DFT results

## Rb2Li2Cd2Se3S (C2, #5)
HSE06 results
remark: doubtful: it includes the strain energy of another functional's geometry
energy of mixing from RbLiCdS2 and RbLiCdSe2 in the I-4m2 structure: 2.285 meV/atom